{"formula": "chalcopyrite LiGaSe2", "xc": "r2SCAN+rVV10", "net moment [μB/atom]": 0.00}
{"formula": "Au3Tl2Sb2", "sg": "P2/m", "xc": "r²SCAN", "net moment [μB/atom]": 0.00}
{"formula": "Sr2Pd2GeP", "sg": "P-6m2", "xc": "r2SCAN+rVV10", "net moment [μB/atom]": 0.00}
{"formula": "LiAs3O4Br2", "sg": "Pc", "xc": "r2SCAN+rVV10", "net moment [μB/atom]": 0.00}